HSE06 run on AsSbSeTe2, sheet finished: EA = 4.25 eV